Simulation summary

theta-CuGa2 in P4/mmm, (001) surface, 17.3 Å film by PBE => density of states within about 0.2 eV of the Fermi level 0.373 states/eV per atom